First-principles data

Calculations on ZnSO4 (zinc(II) sulfate) [Cmcm, no. 63] with r2SCAN meta-GGA yield an effective mass of electrons of 0.44 m0.
Calculations on AgIBr4 [C2/c] with r²SCAN+rVV10 yield an effective mass of electrons of 1.20 m0.
With r²SCAN+rVV10, we obtain for Ba6PN2F3 [C2/m, no. 12] an effective mass of electrons of 0.63 m0.
Calculations on Ba3Te2Se [Immm] with r²SCAN+rVV10 yield an effective mass of electrons of 0.40 m0.
With r²SCAN+U, we obtain for graftonite-type Mn3(PO4)2 [P21/c] an effective mass of electrons of 0.48 m0.
With r²SCAN+rVV10, we obtain for FeIn2Te4 [I-42m, no. 121] an effective mass of electrons of 0.41 m0.
With r²SCAN+rVV10, we obtain for Rb3SBr [Pnma, no. 62] an effective mass of electrons of 0.39 m0.
Calculations on NaGeAsO5 [C2/c, no. 15] with r2SCAN meta-GGA yield an effective mass of electrons of 0.40 m0.
Calculations on KNiIO6 (potassium nickel(IV) periodate) [P312, no. 149] with r2SCAN meta-GGA yield an effective mass of electrons of 5.10 m0.
With r²SCAN+rVV10, we obtain for RbSnAs [P63mc, no. 186] an effective mass of electrons of 0.13 m0.
With r2SCAN meta-GGA, we obtain for RbNa2AlH6 [R3, no. 146] an effective mass of electrons of 0.52 m0.
With r²SCAN+U, we obtain for Co2O(PO4) [C2/c] an effective mass of electrons of 5.80 m0.
With r2SCAN meta-GGA, we obtain for Ba2LaRuO6 [R-3, no. 148] an effective mass of electrons of 1.10 m0.
Calculations on HfZrO4 [Cmmm] with r2SCAN meta-GGA yield an effective mass of electrons of 0.97 m0.
With r²SCAN+rVV10, we obtain for Mg2In2S5 [R3m, no. 160] an effective mass of electrons of 0.27 m0.
With r²SCAN+rVV10, we obtain for TiF4 (titanium(IV) fluoride) [Pnma, no. 62] an effective mass of electrons of 9.30 m0.